- interstitial O near the interface of amorphous HfO2 on amorphous InGaZn4O7, 3.3 Å into the amorphous InGaZn4O7 from interface 1, bonded to 1 O + 2 Zn at charge 0, bonded to 1 Hf + 3 Zn at charge -2: HISS (remark: one site in one model; a metastable level in HSE06; includes a wider rearrangement of the stack; the defect moves or rebonds away from this site; not converged with the cell's size; its depth differs with its charge; the same calculation in HSE06 missed its lab check) (-1/-2) charge transition level above the a-InGaZn₄O₇ VBM 1.66 eV
- vacant O site near the boundary between non-crystalline Al₂O₃ and non-crystalline InGaZn₄O₇, 2.2 Å from interface 1 in a-InGaZn₄O₇, coordinated by 4 Zn: HISS (remark: one site in one model; a metastable level in HSE06; the glass itself may hold the carrier; a lower structure may be missing; the same calculation in HSE06 missed its lab check) (+2/+1) charge transition level above the a-InGaZn₄O₇ VBM 2.85 eV